Calculated properties

## Nb<sub>2</sub>O<sub>5</sub> in non-crystalline form, reaction Nb-O + H2S → Nb-SH + H-O of one molecule with one Nb-O bond, in the transition-state structure for one 2.01 Å bond of the attacked NbO5 unit, selected for a low-energy TS, the leaving O bridging 2 Nb at an angle of 151°
r²SCAN+rVV10 results
remark: a learned potential made the glass; other bonds change too; the attacked bond doesn't fully break
atoms-in-molecules (AIM) charge on the Nb undergoing attack: 2.81 e
Bader charge of the leaving oxygen: -1.13 e
net Bader charge on the reacting molecule's S: -0.32 e
net Bader charge on the transferring H: 0.37 e